DFT results

BeAl7Ta16O48 in Cmmm
functional: r²SCAN
shear modulus: 127 GPa
Young's modulus: 327 GPa

Hf3RuSi3 in Cmcm
functional: r²SCAN
shear modulus: 104 GPa
Young's modulus: 261 GPa

RbIrGe in P4/nmm
functional: r²SCAN
shear modulus: 8 GPa
Young's modulus: 20 GPa

Pt2CoGa in I4/mmm
functional: r²SCAN
shear modulus: 81 GPa
Young's modulus: 216 GPa

In2Ga2V2O11 in P321
functional: r²SCAN+rVV10
shear modulus: 42 GPa
Young's modulus: 106 GPa

TaNbBC in Cmcm
functional: r²SCAN
shear modulus: 179 GPa
Young's modulus: 445 GPa

Ni8CrNb15O48 in P1
functional: r²SCAN+U
shear modulus: 76 GPa
Young's modulus: 198 GPa

MgS2O7 in P1
functional: r²SCAN
shear modulus: 33 GPa
Young's modulus: 77 GPa

Ta2FeOsAl2 in P2_1/m
functional: r²SCAN
shear modulus: 110 GPa
Young's modulus: 282 GPa

Sc2GeSe in R-3m
functional: r²SCAN
shear modulus: 50 GPa
Young's modulus: 125 GPa

B20 cobalt monosilicide
functional: r²SCAN
shear modulus: 132 GPa
Young's modulus: 337 GPa

GdHfW3(N2)(N3)23 in P1
functional: r²SCAN+rVV10
shear modulus: 3 GPa
Young's modulus: 9 GPa

perrhenic anhydride (Re2O7) in P2_1/c
functional: r²SCAN
shear modulus: 12 GPa
Young's modulus: 29 GPa

Cu2SiSe2S in Cmc2_1
functional: r²SCAN+rVV10
shear modulus: 34 GPa
Young's modulus: 90 GPa

brown phase BaNd2CuO5
functional: r²SCAN
shear modulus: 66 GPa
Young's modulus: 170 GPa

Sc4ZnSb5 in I4/m
functional: r²SCAN+rVV10
shear modulus: 28 GPa
Young's modulus: 73 GPa